* carbon on the silicon site near the interface of SiO2 with the polar faces of 4H-SiC (model 3), a-SiO2/4H-SiC(0001) Si-face, interface 1, 1.7 Å into the a-SiO2, site bonded to 4 O: r2SCAN meta-GGA (remark: one site in one model; one charge is only metastable; the same calculation in HSE06 missed its lab check) Et − Ev (0/-1), 4H-SiC 3.69 eV, Et − Ev (0/-2), 4H-SiC 2.73 eV